First-principles data

BaCoCu9Si4 (C2/m) / PBE / maximum local spin moment 0.000 μ_B
1T-vanadium(II) chloride / r2SCAN+rVV10 (remark: not the ground state) / maximum local spin moment 2.510 μ_B